Calculations on Na2PbRu3O8 [R3m] with r²SCAN yield a distance to the next valence band of its spin of 0.49 eV.
Calculations on C₇H₁₃ClN₂O [P1̄, #2] with r²SCAN+rVV10 yield an elastic constant (C24) of 1.8 GPa, an elastic constant (C25) of 0.7 GPa, an elastic constant (C26) of 1.7 GPa, an elastic constant (C34) of -1.9 GPa, an elastic constant (C35) of 2.6 GPa and an elastic constant (C36) of -0.2 GPa.